| Crystal | Case | Functional | Remark | Result |
|---|---|---|---|---|
| amorphous mixed oxide of indium, gallium and zinc in the atomic proportions 1:4:1 | Ga atom (bonded to 5 O at 1.88 to 2.08 Å), defect-free, quenched sample 3 | HSE06 on r²SCAN geometries | such values missed their lab check; a learned potential made the glass | nuclear quadrupole coupling constant C_Q of ⁷¹Ga 13.5 MHz |
| a-Ga-Zn-O (cation ratio Ga:Zn = 2:1) | Ga atom (bonded to 4 O at 1.87 to 1.94 Å), defect-free, quenched sample 6 | HSE06 on r²SCAN geometries | such values missed their lab check; a learned potential made the glass | nuclear quadrupole coupling constant C_Q of ⁷¹Ga 30.9 MHz |
| amorphous InGaZnO4 cooled from the melt at 3 K/ps | Ga atom (bonded to 4 O; 2.41 Å from the defect) at interstitial H (charge -1; as a hydroxyl; nearest metals Ga at 2.4 Å, Zn at 2.4 Å, In at 2.5 Å, In at 2.8 Å and Ga at 3.3 Å) | r²SCAN | such values missed their lab check; a learned potential made the glass; it may ionize in a larger cell; metals trap two of the electrons, and in HSE06 such forms are almost never as stable as charge +1; includes a lasting rearrangement of the glass; the sign means little, as η is near 1 | nuclear quadrupole coupling constant C_Q of ⁷¹Ga 11.1 MHz; electric field gradient asymmetry parameter 0.99 |
| Ga2O3 with an amorphous structure | Ga atom (bonded to 4 O; 3.65 Å from the defect) at interstitial H (charge -1; as a hydroxyl; nearest metals Ga at 2.5 Å, Ga at 2.6 Å, Ga at 2.9 Å, Ga at 3.2 Å and Ga at 3.2 Å) | LAK on r²SCAN geometries | such values missed their lab check; a learned potential made the glass; it may ionize in a larger cell; metals trap two of the electrons | nuclear quadrupole coupling constant C_Q of ⁷¹Ga 18.0 MHz |
| amorphous mixed oxide of indium, gallium and zinc in the atomic proportions 1:2:1 | Ga atom (bonded to 4 O at 1.82 to 1.88 Å) (the higher in coupling of 2 such), defect-free, quenched sample 7 | r²SCAN | such values missed their lab check; a learned potential made the glass | nuclear quadrupole coupling constant C_Q of ⁷¹Ga 18.3 MHz; electric field gradient asymmetry parameter 0.14 |
| amorphous In-Ga oxide (In:Ga = 1:2) | Ga atom (bonded to 4 O; to 5 O without the defect; 2.22 Å from the defect) at an O vacancy holding one H (charge +1; as H on metal; the missing O was bonded to 1 In and 3 Ga; nearest metals Ga at 1.9 Å, Ga at 1.9 Å, Ga at 2.2 Å, In at 2.3 Å and Ga at 3.4 Å) | HSE06 on r²SCAN geometries | such values missed their lab check; a learned potential made the glass; the sign means little, as η is near 1 | nuclear quadrupole coupling constant C_Q of ⁷¹Ga -20.7 MHz |
| a-Ga-Zn-O (cation ratio Ga:Zn = 5:1) | Ga atom (bonded to 4 O; 3.91 Å from the defect) at an O vacancy holding one H (charge -1; as H on metal; the missing O was bonded to 3 Ga and 1 Zn; nearest metals Ga at 1.6 Å, Ga at 1.7 Å, Ga at 2.3 Å, Zn at 2.6 Å and Ga at 3.4 Å) | HSE06 on r²SCAN geometries | such values missed their lab check; a learned potential made the glass; metals trap two of the electrons | nuclear quadrupole coupling constant C_Q of ⁷¹Ga -20.3 MHz |
| a-Ga-Zn-O (cation ratio Ga:Zn = 1:1) | Ga atom (bonded to 4 O; 3.66 Å from the defect) at interstitial H (charge -1; as a hydroxyl; nearest metals Zn at 2.2 Å, Ga at 2.5 Å, Zn at 2.5 Å, Zn at 2.7 Å and Ga at 3.0 Å) | r²SCAN | such values missed their lab check; a learned potential made the glass; metals trap two of the electrons | nuclear quadrupole coupling constant C_Q of ⁷¹Ga 17.2 MHz; electric field gradient asymmetry parameter 0.51 |
| a-In-Ga-O (cation ratio In:Ga = 1:5) | Ga atom (with a share of the trapped electrons; neighbours O at 1.82, 1.86 and 1.91 Å; nearest metal Ga at 2.43 Å; 1.27 Å from the defect) at an O vacancy (charge 0; the missing O was bonded to 1 In and 2 Ga; nearest metals Ga at 1.3 Å, Ga at 1.8 Å, In at 2.4 Å, Ga at 3.3 Å and Ga at 3.6 Å) | r²SCAN | such values missed their lab check; a learned potential made the glass | nuclear quadrupole coupling constant C_Q of ⁷¹Ga -22.2 MHz; electric field gradient asymmetry parameter 0.27 |
| a-Ga-Zn-O (cation ratio Ga:Zn = 1:5) | Ga atom (bonded to 4 O; 3.56 Å from the defect) at interstitial H (charge -1; as H on metal; nearest metals Zn at 1.6 Å, Zn at 1.7 Å, Ga at 3.3 Å, Zn at 3.4 Å and Zn at 3.5 Å) | LAK on r²SCAN geometries | such values missed their lab check; a learned potential made the glass; usually not the lowest form at this charge; includes a lasting rearrangement of the glass | nuclear quadrupole coupling constant C_Q of ⁷¹Ga 32.0 MHz |
| amorphous mixed oxide of indium, gallium and zinc in the atomic proportions 1:3:6 | Ga atom (bonded to 4 O; 3.26 Å from the defect) at an O vacancy (charge +2; the missing O was bonded to 2 Ga and 2 Zn; nearest metals Zn at 2.1 Å, Ga at 2.5 Å, Zn at 2.5 Å, Ga at 3.3 Å and Ga at 3.3 Å) | r²SCAN | such values missed their lab check; a learned potential made the glass; includes a lasting rearrangement of the glass | nuclear quadrupole coupling constant C_Q of ⁷¹Ga 9.3 MHz; electric field gradient asymmetry parameter 0.70 |